Simulation summary

clean (110) surface of InP, reaction Ga(CH3)3(g) → Ga(CH3)2* + CH3* (dissociative adsorption; Ga(CH3)2 goes to the P atom and CH3 to the In atom) at two bonded surface atoms (bare In and bare P), 1.47 nm² cell; HSE06-D3(BJ)//r²SCAN+rVV10 (remark: not checked against measurements); ΔE<sub>ads</sub> of the pre-reaction complex (negative when bound): -1.35 eV; ΔE<sub>rxn</sub> (separated reactants → product): -1.45 eV
AlN in P63mc, recoiling N atom, wurtzite structure, bonded to 4 Al, 192-atom cell at 0 K, kicked about 3° off [000-1], 3° from pointing at a bonded neighbour, on a line that passes 0.1 Å from the Al atom 1.9 Å ahead, one trajectory after a recoil of 117 eV; r²SCAN molecular dynamics; recoil atom kinetic energy after 2.25 fs: 86.08 eV; recoil atom kinetic energy after 3.47 fs: 24.02 eV; recoil atom kinetic energy after 5.23 fs: 6.70 eV; recoil atom kinetic energy after 7.95 fs: 17.24 eV; recoil atom kinetic energy after 11.56 fs: 17.78 eV; recoil atom kinetic energy after 17.52 fs: 11.25 eV